DFT results

Compound, Space group, Case, Theory, Remark, Electron effective mass [m_0]
Ba2HfPbO6, P4/mmm, -, DFT (PBEsol), -, 0.19
Al3 As1 P1 Sb1, "Cm, No. 8", -, DFT (PBEsol), -, 0.32
ordered CdSe0.25Te0.75, "P3m1, No. 156", -1% isotropic strain within the (0001) plane, DFT (PBE), doubtful: the gap is so narrow that the bands may be inverted, 0.04
Cr1 I2, -, isolated sheet, DFT (PBE), doubtful, 1.07
As1 Be1 K4 P1, "R3m, No. 160", -, RPBE+D3, -, 0.30
Al4P3As, Amm2, +2.4% uniaxial strain along [010], DFT-LDA, doubtful, 0.33
Cd2 Mg1 O6 Zn3, "Cm, No. 8", +1.2% isotropic strain within the (100) plane, mBJ, -, 0.34
Hf1 O6 Pb2 Zr1, "R3m, No. 160", uniaxial [11-20] strain of +0.5%, DFT (PBE), doubtful, 0.34
ordered Ga0.5Al0.5N, "P3m1, No. 156", +0.5% isotropic strain within the (0001) plane, DFT (PBE), -, 0.22
O5 Ta1 V1, "P21/m, No. 11", sheared by +6.75% between the [100] and [010] axes, DFT (PBEsol), doubtful, 3.78
S2 Sn1, -, isolated sheet, DFT (PBE), -, 0.39
Cd2 Mg1 O4 Zn1, "Pm, No. 6", -, DFT (PBEsol), -, 0.14